{"compound": "Cd5Ga5N8Zr16", "space_group": "R3m", "system": "species: H2O", "method": "r2SCAN", "energy given off on taking up H2O [eV per molecule]": 4.13, "mass that the first step takes up as H2O [%]": 1.2}
{"compound": "Mn4O24P6Sr", "space_group": "R-3", "system": "species: H2O", "method": "r2SCAN+U", "energy given off on taking up H2O [eV per molecule]": 0.95, "mass that the first step takes up as H2O [%]": 4.1}